* [RhCl(CO)2]2 + O3 thermal ALD of Rh on an Rh(211) substrate, doses: 10 Pa for 2 s then 100 Pa for 10 s, with 5 s purges: a mean-field microkinetic model on RPBE//rev-vdW-DF2 (worse than guessing on published processes) (remark: this model missed its lab check; every site acts as a step edge in the model; the model has no sink for the precursor's carbon, so any that stays limits growth; saturation is unsure, as dense layers rebuild the surface; unlimited, CVD-like growth from an endless supply of gas; the outcome rests on a by-product's vapour pressure, which is very unsure) net Rh growth per cycle (400 °C) 11000 atoms/nm²